Computed values

We ran r2SCAN+rVV10 on amorphous (ZnO)0.837(Al2O3)0.163 (remark: a learned potential made the glass) and found that its density (d) is 4.706 g/cm^3, its modulus of elasticity is 91.495 GPa, its average number of nearest neighbors per cation is 4.121, its average bond length d_avg is 1.920 Å and its energy of formation is -2.072 eV atom⁻¹. We ran r2SCAN+rVV10 on amorphous Si0.57Al0.43O0.892N0.595 (remark: a learned potential made the glass) and found that its density (d) is 2.868 g/cm^3, its modulus of elasticity is 152.031 GPa, its average number of nearest neighbors per cation is 4.136, its average bond length d_avg is 1.755 Å and its energy of formation is -2.222 eV atom⁻¹.